DFT results

r²SCAN+rVV10 with HSE06 band edges gives a native fluorine interstitial in tungsten oxytetrafluoride (WOF$_4$) (I4) a N$_{unpaired}$ (q = +2) of 1, a N$_{unpaired}$ (q = +1) of 0.00, a N$_{unpaired}$ (q = 0) of 1 and a N$_{unpaired}$ (q = -1) of 0.00. r²SCAN with HSE06 band edges predicts that a carbon dopant on an oxygen site in NZP-type rubidium zirconium phosphate (Wyckoff site 36f, x = 0.05, y = 0.21, z = 0.2) (remark: further charges may be stable) has a N$_{unpaired}$ (q = +4) of 0.00, a N$_{unpaired}$ (q = +2) of 0.00, a N$_{unpaired}$ (q = 0) of 2, a N$_{unpaired}$ (q = -1) of 1 and a N$_{unpaired}$ (q = -2) of 0.00. r²SCAN with HSE06 band edges gives a manganese dopant on a tin site in tin(II) oxide carbodiimide (Sn$_2$O(CN$_2$)) (Pccn) a N$_{unpaired}$ (q = +1) of 4, a N$_{unpaired}$ (q = 0) of 5 and a N$_{unpaired}$ (q = -1) of 4. r²SCAN with HSE06 band edges gives a selenium monovacancy in Pd3 Se8 Ta2 (Pbam) (site multiplicity 4, Wyckoff letter h, frac. coords 0.07 0.38 0.5) (remark: further charges may be stable) a N$_{unpaired}$ (q = +1) of 1 and a N$_{unpaired}$ (q = 0) of 0.00. r²SCAN+rVV10 with HSE06 band edges predicts that a niobium dopant on a molybdenum site in P-copper(I) tetrathiomolybdate has a N$_{unpaired}$ (q = 0) of 1 and a N$_{unpaired}$ (q = -1) of 0.00. r²SCAN with HSE06 band edges predicts that a nitrogen dopant on an oxygen site in Bi12 O20 Sn1 (I23) (Wyckoff position 8c at (0.39, 0.39, 0.39)) (remark: further charges may be stable) has a N$_{unpaired}$ (q = +3) of 2 and a N$_{unpaired}$ (q = -1) of 0.00. r²SCAN with HSE06 band edges predicts that O vacancy in K5Na3Mo4O16 (P1) (site 1a at 0.76 0.05 0.67) (remark: further charges may be stable) has a N$_{unpaired}$ (q = +2) of 0.00, a N$_{unpaired}$ (q = 0) of 0.00 and a N$_{unpaired}$ (q = -1) of 1. r²SCAN with HSE06 band edges predicts that a sulfur-on-zinc antisite in ordered ZnSe$_{0.875}$S$_{0.125}$ (F$\bar{4}$3m) (on the 16e position, fractional coordinates 0.62, 0.62, 0.62) (remark: further charges may be stable) has a N$_{unpaired}$ (q = +1) of 1, a N$_{unpaired}$ (q = 0) of 0.00, a N$_{unpaired}$ (q = -1) of 1 and a N$_{unpaired}$ (q = -2) of 0.00.